Calculated properties

AgTa₂Sb₃ (P4̄m2, #115) / PBEsol / near-Fermi-level density of states (DOS, window half-width ≈ 0.4 eV): 0.484 states/eV per atom
Nb₃Mo₃Al₂C₄ (P3̄m1, #164), Ti dopant on a Mo site (6-fold site), 11.1% Ti doping / LDA / near-Fermi-level density of states (DOS, window half-width ≈ 0.4 eV): 0.428 states/eV per atom
ordered Hf₀.₅Ti₀.₅N (P2/m, #10), neutral Hf vacancy (site 2 of 2), 24-atom host supercell / PBE / near-Fermi-level density of states (DOS, window half-width ≈ 0.4 eV): 0.318 states/eV per atom
AgGaO₂ (P3m1, #156), neutral Ga-on-Ag antisite defect, 36-atom host supercell / r²SCAN / near-Fermi-level density of states (DOS, window half-width ≈ 0.4 eV): 0.076 states/eV per atom
Ta₃Nb₃As₂P₄ (Cm, #8), Hf dopant on a Ta site (site 2 of 3), 16.7% Hf doping / rev-vdW-DF2 / near-Fermi-level density of states (DOS, window half-width ≈ 0.4 eV): 0.295 states/eV per atom
TiVSiGe (Pmm2, #25), In dopant on a Si site, 25% In doping / LDA / near-Fermi-level density of states (DOS, window half-width ≈ 0.4 eV): 0.751 states/eV per atom
A15 Nb3Al (Pm-3n) / optB88-vdW / near-Fermi-level density of states (DOS, window half-width ≈ 0.4 eV): 1.263 states/eV per atom
IrRhAl₂ (P4/mmm, #123), neutral Al-on-Rh antisite defect, 32-atom host supercell / PBEsol / near-Fermi-level density of states (DOS, window half-width ≈ 0.4 eV): 0.321 states/eV per atom
CoNiSi₄ (P4/nmm, #129), In dopant on a Si site (next to 4 Co), 1 in every 32 substituted / PBEsol / near-Fermi-level density of states (DOS, window half-width ≈ 0.4 eV): 0.205 states/eV per atom
FeB-type TiSi / LDA / near-Fermi-level density of states (DOS, window half-width ≈ 0.4 eV): 0.419 states/eV per atom
TaWN2 (Pmm2), neutral W vacancy, 32-atom cell / optB86b-vdW / near-Fermi-level density of states (DOS, window half-width ≈ 0.4 eV): 0.234 states/eV per atom
Ti2CN (R-3m), P substituting for N, 14.3% P / r²SCAN / near-Fermi-level density of states (DOS, window half-width ≈ 0.4 eV): 0.318 states/eV per atom
PbCdTe2 (R-3m) / PBE / near-Fermi-level density of states (DOS, window half-width ≈ 0.4 eV): 0.143 states/eV per atom
GeSi₄C (P3m1, #156), neutral Si vacancy (next to 1 Ge and 3 Si), 24-atom host supercell / PBEsol / near-Fermi-level density of states (DOS, window half-width ≈ 0.4 eV): 0.221 states/eV per atom
TaMoSe₄ (P6̄m2, #187), P dopant on a Se site (next to 3 Ta), 1 in every 16 substituted / PBE+D3(BJ) / near-Fermi-level density of states (DOS, window half-width ≈ 0.4 eV): 0.373 states/eV per atom
Ge₅Sn (P3m1, #156) / SCAN / near-Fermi-level density of states (DOS, window half-width ≈ 0.4 eV): 0.065 states/eV per atom
ordered Zr₀.₅Ti₀.₅C (R3̄m, #166) / AM05 / near-Fermi-level density of states (DOS, window half-width ≈ 0.4 eV): 0.172 states/eV per atom
ordered Ta₀.₂₅Nb₀.₇₅O₂ (Cmmm, #65), neutral Nb vacancy (site 1 of 2), 24-atom host supercell / PBEsol / near-Fermi-level density of states (DOS, window half-width ≈ 0.4 eV): 0.210 states/eV per atom
ordered TiTa₀.₅Nb₀.₅O₄ (Immm, #71) / PBE (remark: doubtful) / near-Fermi-level density of states (DOS, window half-width ≈ 0.4 eV): 0.463 states/eV per atom / near-EF spin polarization: 32.89 %
AgCuIn₄ (I422, #97) / PBE / near-Fermi-level density of states (DOS, window half-width ≈ 0.4 eV): 0.382 states/eV per atom
Cu3Au-type PtNi₃, neutral interstitial B atom, 32-atom host supercell / PBE / near-Fermi-level density of states (DOS, window half-width ≈ 0.4 eV): 1.457 states/eV per atom / near-EF spin polarization: -47.94 % / M_tot per cell: 16.14 μ_B / largest atomic spin magnetic moment: 0.701 μ_B
Fe14CoPd (Pm-3m) / PBE / near-Fermi-level density of states (DOS, window half-width ≈ 0.4 eV): 0.796 states/eV per atom / near-EF spin polarization: -12.82 % / largest atomic spin magnetic moment: 2.592 μ_B / mixing enthalpy with respect to Im3̄m Fe₇Co and Im3̄m Fe₇Pd: -7.234 meV/atom
Hf2Ti4C3N3 (C2) / r²SCAN / near-Fermi-level density of states (DOS, window half-width ≈ 0.4 eV): 0.295 states/eV per atom
NbC (I4/mmm, #139), with +1.6% equibiaxial strain applied parallel to (001) / PBE / near-Fermi-level density of states (DOS, window half-width ≈ 0.4 eV): 0.375 states/eV per atom
ordered La₅Sn₃I₀.₅Cl₀.₅ (P3̄1m, #162) / r²SCAN / near-Fermi-level density of states (DOS, window half-width ≈ 0.4 eV): 0.762 states/eV per atom / mixing enthalpy with respect to P63/mcm La₅Sn₃I and P63/mcm La₅Sn₃Cl: 3.037 meV/atom
Ti₂Pd₃ (Cmcm, #63) / SCAN / near-Fermi-level density of states (DOS, window half-width ≈ 0.4 eV): 0.711 states/eV per atom
RuIr₆ (C2/m, #12), neutral Ir vacancy (next to 11 Ir and 1 Ru), 28-atom host supercell / PW91 / near-Fermi-level density of states (DOS, window half-width ≈ 0.4 eV): 0.958 states/eV per atom
WGeSi (Cm), neutral Si vacancy (next to 5 Ge and 5 W), 36-atom cell / r²SCAN / near-Fermi-level density of states (DOS, window half-width ≈ 0.4 eV): 0.296 states/eV per atom
Co₂NiSi₆ (P3̄m1, #164) / rSCAN / near-Fermi-level density of states (DOS, window half-width ≈ 0.4 eV): 0.213 states/eV per atom
HfC (I4/mmm), P substituting for C, under +1% of biaxial strain in the (001) plane, 25% P / PBEsol / near-Fermi-level density of states (DOS, window half-width ≈ 0.4 eV): 0.204 states/eV per atom
CoNiCu (P3m1, #156), neutral Ni-on-Co antisite defect, 27-atom host supercell / PBE / near-Fermi-level density of states (DOS, window half-width ≈ 0.4 eV): 1.078 states/eV per atom / near-EF spin polarization: -65.61 % / M_tot per cell: 19.06 μ_B / largest atomic spin magnetic moment: 1.769 μ_B
Ag, substitutional Au impurity, 1 in every 27 substituted / r²SCAN+rVV10 (remark: doubtful) / near-Fermi-level density of states (DOS, window half-width ≈ 0.4 eV): 0.268 states/eV per atom